Formula; System; Method; Remark; Activation barrier from the separately adsorbed reactants [eV]
reaction Ru(hfac)2(CO)2* + O* → Ru(CF3C(O)CC(CF3)O)(hfac)(CO)2* + OH* on Ru(0001); hfac: hexafluoroacetylacetonate; RPBE//rev-vdW-DF2; -; 1.65
reaction Rh(acac)(cod)* + O* → Rh(cyclo[CCH2CH2CHCHCH2CH2CH])(acac)* + OH* on Rh(211); acac: acetylacetonate, cod: 1,5-cyclooctadiene; r²SCAN+rVV10//rev-vdW-DF2; "the same calculation in rev-vdW-DF2 missed its lab check; the slab's lower magnetic state isn't used"; 1.16
AlCl3* + CuI* → AlCl3I* + Cu* step on the (001) surface of θ-CuAl2 with Al termination; -; rev-vdW-DF2; this method missed its lab check; 0.77
reaction MoH2(EtCp)2* + O* → MoH2(cyclo[C(CH2CH2)CHCHCHCH])(EtCp)* + OH* on Mo(110); -; RPBE//rev-vdW-DF2; -; 2.55
reaction of adsorbed acac with adsorbed O to give adsorbed CH3C(O)CC(CH3)O and OH on Ir(211); acac: acetylacetonate; RPBE//rev-vdW-DF2; a much lower path may exist; 2.28
NH3* + F* → NH2* + HF* step on the (111) surface of NiSi with mixed Ni/Si termination; -; rev-vdW-DF2; "this method missed its lab check; the top lies below the separated reactants or products"; 1.45